{"compound": "thallium copper zirconium selenide TlCuZrSe3", "space_group": "Cmcm", "system": "(110) surface plane, film thickness 11.0 Å", "method": "r²SCAN", "CBM depth below vacuum [eV]": 4.17}
{"compound": "Zr2AuAg intermetallic", "space_group": "I4/mmm", "system": "(100) surface plane, film thickness 4.2 Å", "method": "HSE06", "remark": "doubtful", "DOS near EF (about ±0.2 eV) [states/eV per atom]": 0.668}
{"compound": "WCr4Al", "space_group": "F-43m", "system": "neutral He interstitial, 24-atom cell", "method": "AM05", "DOS near EF (about ±0.4 eV) [states/eV per atom]": 0.732}
{"compound": "Hf6CoPt intermetallic", "space_group": "Pm-3", "method": "BEEF-vdW", "DOS near EF (about ±0.4 eV) [states/eV per atom]": 1.241, "formation energy referenced to the Pm-3n phases of Hf3Pt and Hf3Co [meV/atom]": 3.818}